Simulation summary

According to MACE-MPA-0 (machine-learned potential), MgLaIrSi2 in I-4m2 has a bulk modulus of 118 GPa.

According to PET-MAD-S 1.6 (machine-learned potential), Ta3TiV4Si4 in I4mm has a bulk modulus of 177 GPa.

At the PET-OMat-S (machine-learned potential) level, Sc8MnFeAl6 in I4/mmm shows a bulk modulus of 82 GPa.

At the MACE-MPA-0 (machine-learned potential) level, MnZn4Ga8 in Immm shows a bulk modulus of 50 GPa.

According to PET-MAD-S 1.6+D3(BJ) (machine-learned potential), BaPtTe in Cmcm has a bulk modulus of 63 GPa.

According to DFT (r2SCAN), LaPt4Pd in P6/mmm has a bulk modulus of 184 GPa.

At the DFT (r2SCAN) level, CaTi2In4 in I4/mmm shows a bulk modulus of 75 GPa.

At the DFT (PBEsol) level, Nb2Fe3Al in P63/mmc shows a bulk modulus of 210 GPa.

At the SevenNet-l3i5 (machine-learned potential) level, ZrCr5MoP4 in Amm2 shows a bulk modulus of 176 GPa.

At the DFT (PBEsol) level, ZrNiSi in I4/mmm shows a bulk modulus of 170 GPa.

At the PET-OMAD-S (machine-learned potential) level, Cd4ZnHgTe6 in P1 shows a bulk modulus of 41 GPa.

At the r²SCAN+D3(BJ) level, AlGaGe2Se2 in P2/m shows a bulk modulus of 37 GPa.